We ran r2SCAN+rVV10 on C8H14O12Zn (P-1, No. 2) and found that its H–O nearest-neighbor distance is 0.97 Å, its H–C nearest-neighbor distance is 1.09 Å, its C–O nearest-neighbor distance is 1.24 Å and its Zn–O nearest-neighbor distance is 2.04 Å.
When intermetallic Sr2Rh2Al (C2/c, No. 15) is calculated with DFT-r2SCAN, the Rh–Al nearest-neighbor distance is 2.49 Å and the Sr–Rh nearest-neighbor distance is 3.11 Å.
We ran DFT-r2SCAN on Li3InN2 (Ia-3) and found that its Li–N nearest-neighbor distance is 2.04 Å and its In–N nearest-neighbor distance is 2.17 Å.
We ran DFT-r2SCAN on the calcium platinum germanide Ca2Pt3Ge4 (Cmce, No. 64) and found that its Pt–Ge nearest-neighbor distance is 2.52 Å and its Ca–Ge nearest-neighbor distance is 3.04 Å.
When Cs3Ca2NpS6 (C2/m) is calculated with r2SCAN+rVV10, the Np–S nearest-neighbor distance is 2.64 Å, the Ca–S nearest-neighbor distance is 2.85 Å and the Cs–S nearest-neighbor distance is 3.42 Å.
When the cesium cerium yttrium sulfide Cs2Ce2YS6 (C2/m, No. 12) is calculated with r2SCAN+rVV10, the Y–S nearest-neighbor distance is 2.75 Å, the Ce–S nearest-neighbor distance is 2.78 Å and the Cs–S nearest-neighbor distance is 3.51 Å.
When AgCd3Cl8 (C2/m) is calculated with r2SCAN+rVV10, the Ag–Cl nearest-neighbor distance is 2.44 Å and the Cd–Cl nearest-neighbor distance is 2.59 Å.
When CaAu4Si (Cmcm) is calculated with DFT-r2SCAN, the Au–Si nearest-neighbor distance is 2.43 Å, the first-neighbor distance r(Au–Au) is 2.80 Å and the Ca–Au nearest-neighbor distance is 2.97 Å.
When La2NbPt3Ge4 (P-4m2) is calculated with DFT-r2SCAN, the Pt–Ge nearest-neighbor distance is 2.51 Å, the Nb–Ge nearest-neighbor distance is 2.62 Å and the La–Pt nearest-neighbor distance is 3.30 Å.
We ran DFT-r2SCAN on the calcium manganese platinum phosphide Ca2MnPt7P3 (I-4m2, No. 119) and found that its Pt–P nearest-neighbor distance is 2.28 Å, its Mn–Pt nearest-neighbor distance is 2.81 Å, its first-neighbor distance r(Pt–Pt) is 2.81 Å and its Ca–P nearest-neighbor distance is 3.03 Å.
We ran r2SCAN+rVV10 on the sodium cerium bismuth selenide Na2CeBiSe4 (P2/m, No. 10) and found that its Bi–Se nearest-neighbor distance is 2.95 Å, its Ce–Se nearest-neighbor distance is 2.97 Å and its Na–Se nearest-neighbor distance is 3.01 Å.
We ran DFT-r2SCAN on intermetallic Y6Mg5Bi (Immm, No. 71) and found that its Y–Mg nearest-neighbor distance is 3.19 Å and its Y–Bi nearest-neighbor distance is 3.30 Å.
When intermetallic La8NiAl2 (C2/m, No. 12) is calculated with DFT-r2SCAN, the La–Ni nearest-neighbor distance is 2.68 Å, the first-neighbor distance r(La–La) is 3.03 Å and the La–Al nearest-neighbor distance is 3.29 Å.
We ran DFT-r2SCAN on intermetallic Mg3AgIn12 (P4/mmm, No. 123) and found that its Ag–In nearest-neighbor distance is 3.19 Å, its first-neighbor distance r(In–In) is 3.19 Å and its Mg–In nearest-neighbor distance is 3.24 Å.
We ran DFT-r2SCAN on the thulium nickel silicide TmNi10Si2 (P4/nmm, No. 129) and found that its Ni–Si nearest-neighbor distance is 2.29 Å, its first-neighbor distance r(Ni–Ni) is 2.38 Å and its Tm–Ni nearest-neighbor distance is 2.84 Å.
When YScGa3 (Cmcm) is calculated with DFT-r2SCAN, the first-neighbor distance r(Ga–Ga) is 2.38 Å, the Sc–Ga nearest-neighbor distance is 2.83 Å and the Y–Ga nearest-neighbor distance is 3.12 Å.